Task: estimate the binary-encounter-Bethe (BEB) theory on G0W0 levels//ωB97X-D3(BJ) result for gaseous SiHBrI (name: bromoiodosilyl radical) (remark: not checked against measurements).
Answer: electron-impact total ionization cross section (TICS) at 10 eV 0.181 Å², electron-impact total ionization cross section (TICS) at 12 eV 1.22 Å², electron-impact total ionization cross section (TICS) at 15 eV 3.75 Å², electron-impact total ionization cross section (TICS) at 20 eV 7.32 Å², electron-impact total ionization cross section (TICS) at 30 eV 11.4 Å² and electron-impact total ionization cross section (TICS) at 50 eV 13.7 Å²

Q: What does r²SCAN on HSE06 geometries give for the Nb_{Sn}–Ga_{Sn} center in rutile O2Sn (charge +1, spin 1/2, about Cs symmetry, nucleus: Sn with 6 O at 2.02 to 2.21 Å, 2.21 Å from the atom with the most spin, mean of 2 alike)?
A: The integrated spin magnetization in the atom's Voronoi volume is -0.007 electrons.

Task: estimate the harmonic transition-state theory on RPBE//rev-vdW-DF2 result for the reaction Rh(EtCp)(cod)* + O* → Rh(cyclo[C(CHCH3)CHCHCHCH])(cod)* + OH* on Rh(211) precovered with 7.9 O per nm² (1.78 nm² cell, cod: 1,5-cyclooctadiene) (remark: the layer rearranges into a higher form than its reference, and a lower one may exist; may be too fast, as any rise to the separated fragments isn't counted).
Answer: 200 °C forward rate constant per site at unit coverages, log10(k/s⁻¹) -14.1, 300 °C forward rate constant per site at unit coverages, log10(k/s⁻¹) -9.6 and 400 °C forward rate constant per site at unit coverages, log10(k/s⁻¹) -6.3

Q: What does r2SCAN give for interstitial Cr in HfN (Fm-3m) (remark: not checked against measurements)?
A: The solution energy of Cr relative to bulk Cr is 8.50 eV.